tetragonal Ca2 O6 Sn1 Ti1 (space group P4/mmm); RPBE (remark: doubtful); effective mass of electrons 1.92 mₑ
orthorhombic O8 Sn7 Zn1 (space group Pmm2), biaxially strained by -1% in the (001) plane; LDA; effective mass of electrons 0.39 mₑ
Ge3Si3N8 (space group C2), -2% biaxial strain in the (100) plane; PBE; effective mass of electrons 0.43 mₑ
monoclinic Pt1 S4 Zr1 (space group P2/m), +3% strain along [010], no Poisson relaxation; PBE+D3(BJ); effective mass of electrons 0.48 mₑ
rhombohedral Ge1 N4 Si2 (space group R3m), at 8 gigapascals; PBEsol; effective mass of electrons 0.37 mₑ
rhombohedral Na1 O3 Sb1 (space group R$\bar{3}$), lattice fixed to that of NaBiO$_{3}$; PBE; effective mass of electrons 0.36 mₑ
monoclinic Bi1 S2 (space group C2/m), uniaxial strain ∥ [100]: -1.6%; SCAN; effective mass of electrons 0.36 mₑ
monoclinic Ag3 As1 S3 (space group C2/c), -3% strain along [001], no Poisson relaxation; mBJ; effective mass of electrons 1.18 mₑ